Crystal  Space group  Method  Energy per atom referenced to form 1 in space group R3m [meV atom⁻¹]
zinc-blende ZnS  F-43m  Stillinger-Weber (force field)  0.00
wurtzite CdS  P63mc  DFT-PBE  -0.58